amorphous HfO2 with 6.7 F per nm², reaction MoO2Cl2 → MoO2Cl* + Cl* (with one of the surface's O pulled off it and onto the Mo in the product's settled form), 1.19 nm² cell / HSE06-D3(BJ)//r²SCAN+rVV10 (remark: r2SCAN+rVV10 missed its lab check on barriers; one patch of a glass that a learned potential made; the slab has a lower form) / transition-state energy relative to the separated reactants: -1.06 eV